Computed values

With rev-vdW-DF2, we obtain for hydrogen transfer from adsorbed CHCCHC to the Si-terminated HfSi(210) surface (b < c < a setting) to form adsorbed CCHCC (remark: this method missed its lab check) an activation barrier from the adsorbed reactant of 1.18 eV.

With PBEsol on HSE06 geometries, we obtain for Au on the Ti site in antiferrodistortive SrTiO3 (charge -2, spin 1/2, about C1 symmetry, nucleus: Au with 6 O at 2.09 to 2.33 Å, part of the defect and with the most spin) (remark: this charge is never the stable one; some of the distortion may be the host's own) a net spin on the atom (in its Voronoi cell) of 0.471 electrons.

With r2SCAN meta-GGA, we obtain for an In atom (with a share of the trapped electrons; neighbours O at 2.14, 2.24, 2.24, 2.32 and 2.35 Å; nearest metal In at 2.93 Å; 2.67 Å from the defect) at interstitial H (charge -1; as a hydroxyl; nearest metals In at 2.5 Å, In at 2.7 Å, In at 2.8 Å, Ga at 2.8 Å and Ga at 2.9 Å) in amorphous multicomponent oxide with In, Ga and Zn cations in a mole ratio of 10:1:1 (remark: a learned potential made the glass; it may ionize in a larger cell; metals trap two of the electrons, and in HSE06 such forms are almost never as stable as charge +1) a gain of s electrons in the atom's sphere (relative to the same atom without the defect) of 0.11.

With DFT (PBEsol), we obtain for NaCl-type AlN with 25% Be and 25% Ti substitution on the cation sublattice (zero stress, one Al24Be12Ti12N48 special quasirandom structure (SQS)) (remark: not checked against measurements) a lattice constant a of 4.071 Å.

Calculations on wurtzite ZnO with Cd on 25% of the cation sites ((0001) film at 0% biaxial strain, one quasi-random Zn36Cd12O48 cell) with DFT (PBEsol) (remark: not checked against measurements; the gap is narrow, which makes responses unsure) yield a longitudinal sound speed along c at open circuit of 5.71 km/s.

Calculations on the reaction Hf-O + NH3 → Hf-NH2 + H-O of one molecule with one Hf-O bond in La2Hf2O7 in non-crystalline form (at a representative 2.02 Å Hf–O bond, with the attacked Hf coordinated by 6 O, and the leaving O by 2 Hf and 1 La at 104° and 138° to that bond) with r2SCAN+rVV10 (remark: a learned potential made the glass; other bonds change too; the attacked bond doesn't fully break) yield a zero-point correction to the transition-state energy (relative to the free gas and the empty glass) of 0.00 eV and a zero-point correction to the reaction energy (from the free gas and the empty glass) of 0.11 eV.

With r2SCAN+rVV10, we obtain for one Br atom on free-standing monolayer 1H-WSe2 with two Se vacancies, one in each face and as close as they can be (remark: r2SCAN+rVV10 missed the one such barrier measured; bonds of the sheet break open; new bonds form within the sheet; an electronic state is unsure) an energy relative to the free atom (at the transition state for passing through) of 0.50 eV, an energy relative to ½ Br2 (at the transition state for passing through) of 1.66 eV and an energy relative to an adatom on the pristine sheet (at the transition state for passing through) of 1.32 eV.

With LAK on r2SCAN geometries, we obtain for a Zn atom (bonded to 4 O; to 3 O without the defect; 2.74 Å from the defect) at interstitial H (charge -1; as a hydroxyl; nearest metals Ga at 2.4 Å, Zn at 2.4 Å, Zn at 2.5 Å, Zn at 2.6 Å and Zn at 2.7 Å) in a-Ga-Zn-O (cation ratio Ga:Zn = 1:2) (remark: such values missed their lab check; a learned potential made the glass; metals trap two of the electrons, and in HSE06 such forms are almost never as stable as charge +1) a quadrupole coupling C_Q of ⁶⁷Zn of -28.3 MHz.

Calculations on an otherwise bare anatase TiO2(001) slab carrying 1.6 adsorbed HCl per nm² (1.28 nm² surface cell) with r2SCAN+rVV10 (remark: a rebuilt layer, which a real surface needn't reach; from a provisional projection; the starting surface has a lower form) yield a mean ICOHP of the intact back bonds to Ti before the modification (surface O bonded to 1 H of the added atoms) of -7.91 eV and a mean ICOHP of the intact back bonds to Ti after the modification (surface O bonded to 1 H of the added atoms) of -7.27 eV.

With r2SCAN ΔSCF, we obtain for a Zn atom (neighbours O at 1.87, 1.94 and 2.01 Å; H at 1.63 Å; nearest metal Ga at 3.00 Å; 1.63 Å from the defect) at interstitial H (charge -1; as H on metal; nearest metals Zn at 1.6 Å, Zn at 1.7 Å, Zn at 2.8 Å, Ga at 3.0 Å and Zn at 3.1 Å) in a-Ga-Zn-O (cation ratio Ga:Zn = 2:1) (remark: not checked against measurements; a learned potential made the glass; usually not the lowest form at this charge; without the cell's charged background, about 0.2 eV higher per unit of positive charge) a core-level Zn 2p binding-energy shift (relative to its element's mean in the defect-free film) of -0.30 eV.

With rev-vdW-DF2, we obtain for the reaction Al(iPr-amd)(C2H5)2* → Al(iPr-amd)(C2H5)* + C2H5* on Al-terminated NiAl(100) (iPr-amd: N,N'-diisopropylacetamidinate) (remark: this method puts whole depositions too far uphill; a bond is so stretched that an adsorbate may be little more than its pieces) a reaction energy (each species adsorbed separately) of -0.99 eV.

Calculations on the etch step (*O)3Si(OCH3) + HCl(g) → (*O)2SiCl(OCH3) + *OH (HCl breaking the Si-O back bond) on α-cristobalite SiO2(101) with 4.9 OCH3 per nm² (1.63 nm² cell) with r2SCAN+rVV10 yield a zero-point correction to the activation barrier (from the adsorbed state) of 0.07 eV, a zero-point correction to the transition-state energy (relative to the separated reactants) of 0.12 eV, a zero-point correction to the adsorption energy before reaction of 0.05 eV and a zero-point correction to the reaction energy (from the separated reactants to the product) of 0.12 eV.

With r2SCAN meta-GGA, we obtain for GaSb:S (F-43m, [S] = 1.1×10²¹ cm⁻³, 6.25% of the Sb sublattice) (non-SOC calculation, ordered array of charge-neutral dopants, undoped r2SCAN+rVV10 cell parameters) (remark: not checked against measurements) a Fermi level above the conduction band edge (undoped host with as many electrons in rigid bands) of 0.659 eV and a density of states at the Fermi level (undoped host with as many electrons in rigid bands) of 6.5e+21 per eV per cm³.

Calculations on the reaction Pd* + 2 Cl* + CH3CN(g) → Pd vacancy + PdCl2(CH3CN)(g) at a top Pd atom (originally bonded to 4 Cl) on α-PdCl2(110) (1.55 nm² cell) with HSE06-D3(BJ)//r2SCAN+rVV10 (remark: not checked against measurements) yield an overall reaction energy per atom removed of 4.25 eV.

With HSE06 hybrid DFT, we obtain for interstitial H near the HfSiO4/Si(001) interface (0.1 Å into the Si from interface 2, the lower (001) face of Si against HfSiO4, bonded to 1 O at charge +1, bonded to 1 Si at charge -1) (remark: one site in one model; a metastable level; its rebonding leaves an atom further out short of a bond; this method missed its lab check) a vertical level above valence band of Si (charge 0 to -1) of 0.86 eV, a relaxation energy after the vertical transition (charge 0 to -1) of 0.35 eV and a mass-weighted displacement ΔQ between the charge states (0/-1) of 2.7 amu^½ Å.

Calculations on Sb on the Hf site in HfC (#225) with r2SCAN meta-GGA (remark: not checked against measurements) yield a solution energy (against bulk Sb and bulk Hf) of 6.91 eV.